r²SCAN+rVV10 run on C12H14Cl2I4N2Pb [P2_1/c] finished: electrons per atom (filled shells, N 2p) = 3.8, band centre from the valence band top (filled shells, N 2p) = -9.07 eV, electrons per atom (filled shells, H 1s) = 0.6, band centre from the valence band top (filled shells, H 1s) = -7.26 eV, electrons per atom (filled shells, Pb 6s) = 2.0, band centre from the valence band top (filled shells, Pb 6s) = -6.87 eV
r2SCAN meta-GGA run on Ba2MgAu [P4/mmm] finished: states at the Fermi level = 1.09 per eV per atom
r2SCAN meta-GGA run on Sc3CuC4 [Immm] finished: absorption of a small sphere in water (400 to 700 nm) = 19 μm²/μm³, absorption of a small sphere in water (700 to 1350 nm) = 8.9 μm²/μm³
r2SCAN meta-GGA run on LaMgPtAl [C2/m] (remark: metallic, and in good metals electrons carry most of the heat) finished: bulk over shear modulus = 2.35, longitudinal sound speed = 3.89 km/s, transverse sound speed = 2.03 km/s, mean sound speed = 2.27 km/s, Debye temperature = 240 K, minimum lattice thermal conductivity = 0.56 W/(m K)
r2SCAN meta-GGA run on Nb12IrAl3 [Pmmm] finished: resistivity times mean free path along worst axis = 17.6 ×10⁻¹⁶ Ω m²
r²SCAN+rVV10 run on LaAuS2 [C2/m] finished: formation energy = -1.50 eV/atom
r2SCAN meta-GGA run on Ti8PdCu3 [P4/mmm] finished: formation energy = -0.20 eV/atom
r2SCAN meta-GGA run on Co3Ni2Ga3 [Pm] finished: states at the Fermi level = 0.46 per eV per atom